DFT results

We ran r²SCAN ΔSCF on r²SCAN+rVV10 geometries on an Al atom (in C4H10AlO; bonded to O and C, and to 3 O of the surface) of the adsorbed product of the step O-H* + AlMe2(OiPr) → O-AlMe(OiPr)* + CH4 on chlorinated α-Al2O3(0001) surface with 5.1 nm⁻² terminal Cl and 5.1 nm⁻² bridging OH (adsorption density 0.73 nm⁻²) (remark: its lab check passed, but had no case like this; its calibration, in a metal, may not carry over; the product may have lower forms) and found that its core-level Al 2p3/2 binding energy (from the vacuum level of the adsorbate-free surface, calibrated to one measured line) is 81.23 eV.